DFT results

Compound, Space group, System, Theory, Result
Ag3Au2, -, "thin (100)-oriented layer, ca. 10 Å thick, outermost silver exchanged for copper", HSEsol, calculated electronic band gap 0.00 eV
MgZnO2, P2/m, "neutral O vacancy (next to 5 Mg and 1 Zn), 32-atom cell, from the pure elements", SevenNet-l3i5+D3(BJ) (machine-learned potential), energy of formation 6.32 eV